crystal	symmetry	functional	remark	result	measured
Ge3V5	I4/mcm	r2SCAN	-	largest atomic moment 1.05 μB; magnetisation 0.00 T; size of the spin polarisation at Fermi level 0.0 %; lead of parallel spins over the best other order -20 meV per magnetic atom	-
CoFeLi2O4	I-4m2	r2SCAN	-	largest atomic moment 3.80 μB; magnetisation 0.00 T; lead of parallel spins over the best other order -74 meV per magnetic atom	-
Cr3CsS2Se3	P2_1/m	PBE	-	largest atomic moment 2.76 μB; magnetisation 0.00 T; lead of parallel spins over the best other order -48 meV per magnetic atom	-
O11Si2V4	P1	PBE+U	the magnetic order is undecided	largest atomic moment 1.45 μB; magnetisation 0.00 T; lead of parallel spins over the best other order -20 meV per magnetic atom	-
Cl4MoSr	P4/mmm	rev-vdW-DF2	-	largest atomic moment 0.36 μB; magnetisation 0.00 T; lead of parallel spins over the best other order -5.7 meV per magnetic atom	-
CuMnTe4W	P-42c	r2SCAN	-	largest atomic moment 4.06 μB; magnetisation 0.00 T; lead of parallel spins over the best other order -10 meV per magnetic atom	-
As2CrKS7	C2	r2SCAN	-	largest atomic moment 2.71 μB; magnetisation 0.00 T; lead of parallel spins over the best other order -6 meV per magnetic atom	-
Cl4MgMn	P2_12_12	r2SCAN+U	-	largest atomic moment 4.49 μB; magnetisation 0.00 T; lead of parallel spins over the best other order -15 meV per magnetic atom	-
CrCsF6Ga	P4_1	r2SCAN+rVV10	-	largest atomic moment 3.08 μB; magnetisation 0.33 T; lead of parallel spins over the best other order 1.2 meV per magnetic atom	-
C2EuFe	Amm2	r2SCAN	-	largest atomic moment 6.65 μB; magnetisation 1.07 T; size of the spin polarisation at Fermi level 71 %; lead of parallel spins over the best other order -132.4 meV per magnetic atom	-
MnF2	P-31m	r2SCAN+U+rVV10	-	largest atomic moment 4.29 μB; magnetisation 0.51 T; lead of parallel spins over the best other order -22 meV per magnetic atom	MnF2 (rutile, P42/mnm): ordered moment 5 μB (for Mn)
Cl6CrGeRb2	I4/mmm	r2SCAN+U+rVV10	the magnetic order is undecided	largest atomic moment 3.45 μB; magnetisation 0.00 T; lead of parallel spins over the best other order 0.0 meV per magnetic atom	-